Computed values

* HfO<sub>2</sub> (amorphous, bare surface), surface Hf atom (bonded to 5 O, and to O of the adsorbate; 1.9 Å below the adsorbate-free surface's top heavy atom) beside reacted MeOH (split into CH3O (on Hf) and H (on O)), surface coverage 0.84 nm⁻²: HSE06 ΔSCF on r2SCAN+rVV10 geometries (remark: its lab check passed, but had no case like this; one small patch, and a learned potential made the glass; its calibration, in a metal, may not carry over; other products may be lower; less sure for a transition metal in a compound) core-level Hf 4f7/2 binding energy (from the vacuum level of the adsorbate-free surface, calibrated to one measured line) 21.35 eV
* α-cristobalite SiO2(101) with 4.9 single silanols per nm², C atom (in a molecule with no bond to the surface; bonded to H, 2 C and Hf; one of 10 alike) of intact adsorbed HfCp2Me2, coverage 0.61 per nm²: r2SCAN ΔSCF on r2SCAN+rVV10 geometries (remark: its lab check passed, but had no case like this) core-level C 1s binding energy (from the vacuum level of the adsorbate-free surface, calibrated to one measured line) 289.77 eV